Simulation summary

La2InGa2 (Cmmm) | DFT-r2SCAN | bulk modulus B_0 55 GPa
monoclinic Au₂Ag₅Pd (Cm, monoclinic) | DFT-r2SCAN | bulk modulus B_0 123 GPa
cubic PtPdMgSc (F4̄3m, cubic) | DFT-r2SCAN | bulk modulus B_0 127 GPa
tetragonal Ga₄ZnCa₅ (P4/mmm, tetragonal) | DFT-r2SCAN | bulk modulus B_0 41 GPa
triclinic PbNa₂P₂O₇ (P1̄, triclinic) | DFT-r2SCAN | bulk modulus B_0 43 GPa
orthorhombic BaS₃ (barium trisulfide) (P2₁2₁2, orthorhombic) | r2SCAN+rVV10 | bulk modulus B_0 35 GPa
orthorhombic Ir₂RhMg (Imm2, orthorhombic) | DFT-r2SCAN | bulk modulus B_0 250 GPa
half-Heusler TiRhSb (F-43m) | DFT-r2SCAN | bulk modulus B_0 155 GPa